Computed values

HSE06 run on zinc-blende SiGe in F-43m, interstitial Si, an ordered alloy, charge +1, spin 1/2, about C1 symmetry (remark: this charge is never the stable one; sensitive to the k-mesh) finished: total germanium spin population = 0.36 electrons, total silicon spin population = 0.64 electrons